Calculated properties

compound, space group, case, theory, result
AlGa2PAs2, "I-4m2, tetragonal", +1% uniaxial strain along [100], SevenNet-l3i5 (machine-learned potential), strain energy 0.634 meV atom⁻¹; stress along the uniaxial loading direction (positive for tension) 0.903 GPa
VNbP2, "Pmc21, orthorhombic", -, HSE, average DOS within approximately ±0.2 eV of the Fermi level 0.263 states/eV per atom